Q: What does LDA on r2SCAN+rVV10 geometries give for a free-standing (101) film of 6 cation layers cut from tetragonal (P42/nmc) ZrO2 (indexed on a 3.6 × 3.6 × 5.2 Å cell, with 2 H2O taken up on each face, doped with 2 N for O and 1 O vacancy per 45 Å² cell, dopants in the outermost cation layer) (remark: the same calculation in r2SCAN+rVV10 missed its lab check)?
A: The segregation energy from the film's middle (negative if favorable) is -1.736 eV per N.

Task: estimate the r2SCAN+rVV10 result for an unsupported ultrathin film of alpha-phase Al₂O₃ (corundum, R3̄c) consisting of 7 cation layers parallel to (0001) (indexed on a 4.8 × 4.8 × 13.0 Å cell, 2×2 cell, bare, doped with 2 N for O and 1 O vacancy per 78 Å² cell, dopants in the outermost cation layer) (remark: this method missed its lab check).
Answer: segregation energy from the film's middle (negative if favorable) -0.592 eV per N

Task: estimate the r2SCAN on r2SCAN+rVV10 geometries result for a t-Hf₀.₅Zr₀.₅O₂ (101) slab in vacuum (P42/nmc, 6 cation layers) (indexed on a 3.6 × 3.6 × 5.2 Å cell, Hf and Zr in alternate planes, bare, doped with 1 N for O and 1 F for O per 45 Å² cell, dopants in the outermost cation layer) (remark: the same calculation in r2SCAN+rVV10 missed its lab check; the doped film is only metastable; the doped film is only metastable with the dopants in the middle).
Answer: segregation energy from the film's middle (negative if favorable) -0.851 eV per N

Q: What does LDA on r2SCAN+rVV10 geometries give for a free-standing (0001) film of 6 cation layers cut from hexagonal (P-3m1) La2O3 (indexed on a 3.9 × 3.9 × 6.1 Å cell, 2×2 cell, bare, doped with 2 N for O and 1 O vacancy per 53 Å² cell, dopants in the second cation layer) (remark: the same calculation in r2SCAN+rVV10 missed its lab check)?
A: The segregation energy from the film's middle (negative if favorable) is -0.079 eV per N.